[optB88-vdW//r2SCAN+rVV10] hydroxylated monoclinic ZrO2(-111), with 4.5 bridging OH per nm², carrying the product of O-H* + MoO2(acac)2 → O-MoO2(acac)* + Hacac, reaction MoO2(acac)* + H2 → (MoO2(acac)·H2)* (with its H-H bond parted), 1.33 nm² cell (remark: not checked against measurements; a lower path may exist): activation barrier from the adsorbed state = 1.90 eV, ETS − E(separated reactants) = 1.73 eV
[transition-state theory on r2SCAN+rVV10] clean Cu(111) surface, reaction Ru(tmm)(CO)3 → Ru(tmm)(CO)2* + CO* (Ru(tmm)(CO)3 = tricarbonyl(trimethylenemethane)ruthenium) at a full inhibitor layer of CF3COOH (bound by CF3COOH → C2O2F3* + ½ H2; 6.1 per nm²), lateral cell area 1.48 nm², under 10 Pa of gas (remark: not checked against measurements; a surface atom is drawn up, over an unknown barrier; an unconfirmed saddle; with estimated vibrations): log10 of the forward prefactor in s⁻¹ at 250 °C, with the adsorbed state as the initial state = 12.6, log10 k_fwd (k_fwd in s⁻¹, adsorbed reactant) at 250 °C = -8.7
[transition-state theory on optB88-vdW//r2SCAN+rVV10] clean Mo(110) surface, reaction [C7H15F3NSi]* + MoCl5 → Cl* + [C7H15F3NSi]MoCl4* at a full inhibitor layer of (dimethylamino)dimethyl(3,3,3-trifluoropropyl)silane (bound by SiMe2(C2H4CF3)(NMe2) → SiC7H15NF3* + ½ H2; 2.0 per nm²), lateral cell area 1.54 nm², under 10 Pa of gas (remark: not checked against measurements; from a constrained structure, not a true saddle; the top may be a constrained point on the way into the layer; with estimated vibrations): base-10 logarithm of the reverse rate coefficient in s⁻¹ at 400 °C = -7.1, log10 of the reaction probability per surface collision at 400 °C = 0.0
[optB88-vdW//r2SCAN+rVV10] clean (100)-oriented TiN surface, reaction Ru(EtCp)(NC4H4) → Ru(EtCp)* + NC4H4* (Ru(EtCp)(NC4H4) = (ethylcyclopentadienyl)(pyrrolyl)ruthenium) at a full inhibitor layer of butanethiol (bound by BuSH → C4H9S* + ½ H2; 5.6 per nm²), 1.78 nm² supercell (remark: not checked against measurements; from a constrained structure, not a true saddle; the inhibitors move aside, over an unknown barrier; the reference layer relaxed to a lower form): ETS − E(separated reactants) = 6.35 eV, shift of the transition-state energy by the inhibitor, inhibited less uninhibited surface, each at its best site = 6.94 eV
[HSE06-D3(BJ)//r2SCAN+rVV10] wurtzite CoO(0001) with 5.7 bridging OH per nm² (a model of native cobalt oxide), reaction O-[C6H11]* + MoO2Cl2 → O-MoOCl2(O[C6H11])* at a full inhibitor layer of 3-hexyne (bound by hexyne + H* → C6H11*; 2.8 per nm²), 1.40 nm² supercell (remark: not checked against measurements): final-state energy with products adsorbed, relative to reactants at infinite separation = -0.32 eV
[r2SCAN+rVV10] bare Rh(111), reaction MoO2Cl2 → MoOCl2* + O* at a full inhibitor layer of (dimethylamino)trimethylsilane (bound by SiMe3(NMe2) → SiC5H14N* + ½ H2; 2.0 per nm²), 0.99 nm² cell (remark: r2SCAN+rVV10's magnetism here may be an artefact; the inhibitors move aside, over an unknown barrier): Bader charge on the reacting Rh atom in the transition state = 0.24 e, Bader charge on the reacting Mo atom in the transition state = 1.83 e, Bader charge on the reacting O atom in the transition state = -0.88 e
[transition-state theory on optB88-vdW//r2SCAN+rVV10] clean (111) face of CoSi2 exposing a Si-Co-Si triple layer, reaction Hf(NMe2)4 → Hf(NMe2)3* + NMe2* (Hf(NMe2)4 = tetrakis(dimethylamido)hafnium) at a full inhibitor layer of butanethiol (bound by BuSH → C4H9S* + H*; 3.6 per nm²), lateral cell area 1.10 nm², under 10 Pa of gas (remark: not checked against measurements; a surface atom is drawn up, over an unknown barrier; from a constrained structure, not a true saddle; with estimated vibrations): log10 k_fwd (k_fwd in s⁻¹, adsorbed reactant) at 250 °C = -44.2
[r2SCAN+rVV10] non-crystalline Ta2O5 (OH coverage 4.7 nm⁻²) carrying the O-Ru(dmpd)* fragment of O-H* + Ru(dmpd)2 → O-Ru(dmpd)* + Hdmpd, reaction Ru(dmpd)* + H2 → RuH* + Hdmpd, 1.27 nm² supercell (remark: one patch of a glass that a learned potential made; the precursor's own reaction is doubtful; the reference surface relaxed to a lower form; the saddle covers only part of the step; the slab has a lower form): H–C separation at the saddle point for the bond that forms = 1.53 Å, Ru–H separation at the saddle point for the bond that forms = 1.61 Å, H-H distance at the transition state, for a bond that the reaction breaks = 1.88 Å, Ru-C interatomic distance at the TS geometry (min. of 5 bonds broken in the reaction) = 2.15 Å, longest of the 5 scissile Ru–C bond lengths in the TS geometry = 2.27 Å, lower limit of the transition-state imaginary frequency = 590 cm^-1
[HSE06-D3(BJ)//r2SCAN+rVV10] hydroxylated rutile-type SnO2(110) with 4.7 μ1-OH and 4.7 μ2-OH per nm², tricarbonyl(trimethylenemethane)ruthenium adsorbed, 1.29 nm² supercell (remark: not checked against measurements; sensitive to the slab's thickness): adsorption energy for molecular (undissociated) adsorption, negative if favorable = -0.61 eV
[rev-vdW-DF2//r2SCAN+rVV10] amorphous HfO2 with 6.7 OH/nm², reaction SiCl4 → SiCl3* + Cl*, 1.19 nm² supercell (remark: not checked against measurements; one patch of a glass that a learned potential made): final-state energy with products adsorbed, relative to reactants at infinite separation = -0.99 eV
[rev-vdW-DF2//r2SCAN+rVV10] disordered RuO2 layer on Ru(0001), with 3.8 OH per nm² (a model of ruthenium's native oxide), reaction Ru(EtCp)2 → Ru(EtCp)* + EtCp* (Ru(EtCp)2 = bis(ethylcyclopentadienyl)ruthenium), 1.57 nm² cell (remark: not checked against measurements; its electronic state is in doubt; one patch of a glass that a learned potential made): final-state energy with products adsorbed, relative to reactants at infinite separation = 0.72 eV
[optB88-vdW//r2SCAN+rVV10] bare Ru(0001), reaction Hf(NMe2)4 → C8H23HfN4* + H* (by C-H scission; Hf(NMe2)4 = tetrakis(dimethylamido)hafnium) at a full inhibitor layer of 1,3-diisopropylimidazol-2-ylidene (bound by IiPr → C9H15N2* + ½ H2; 1.9 per nm²), less one molecule per cell,, 1.57 nm² cell (remark: not checked against measurements): final-state energy with products adsorbed, relative to reactants at infinite separation = -1.54 eV
[optB88-vdW//r2SCAN+rVV10] bare amorphous Al2O3, reaction Ru(tmm)(CO)3 → Ru(tmm)(CO)2* + CO (Ru(tmm)(CO)3 = tricarbonyl(trimethylenemethane)ruthenium), 1.11 nm² cell (remark: not checked against measurements; one patch of a glass that a learned potential made): final-state energy with products adsorbed, relative to reactants at infinite separation = -0.17 eV, net reaction energy with reactants and products at infinite separation = 0.07 eV, desorption energy E_des of the gas-phase product = 0.24 eV
[rev-vdW-DF2//r2SCAN+rVV10] clean W(110) surface, reaction Hf(NEtMe)4 → C12H31HfN4* + H* (by C-H scission; Hf(NEtMe)4 = tetrakis(ethylmethylamido)hafnium) at a full inhibitor layer of aniline (bound by aniline → C6H6N* + ½ H2; 2.7 per nm²), 1.48 nm² supercell (remark: not checked against measurements): ETS − E(separated reactants) = 0.13 eV, activation barrier from the adsorbed state = 1.01 eV, shift of the transition-state energy by the inhibitor, inhibited less uninhibited surface, each at its best site = 2.96 eV
[rev-vdW-DF2//r2SCAN+rVV10] OH-terminated 4H-SiC(0001) (one OH per surface Si atom), tricarbonyl(2,3-dimethylbutadiene)ruthenium adsorbed, 0.98 nm² supercell (remark: not checked against measurements; on the hexagonally stacked one of this polytype's two terraces): adsorption energy for molecular (undissociated) adsorption, negative if favorable = -0.50 eV
[r2SCAN+rVV10] amorphous SiO2 with 4.1 OH/nm², reaction O-[C10H23Si]* + HfCl4 → O-HfCl3* + [C10H23Si]Cl at a full inhibitor layer of (dimethylamino)dimethyl(octyl)silane (bound by SiMe2(nOct)(NMe2) + H* → SiC10H23* + C2H7N; 2.8 per nm²), 1.45 nm² supercell (remark: not checked against measurements; one patch of a glass that a learned potential made; the slab has a lower form): final-state energy with products adsorbed, relative to reactants at infinite separation = 1.23 eV, net reaction energy with reactants and products at infinite separation = 0.83 eV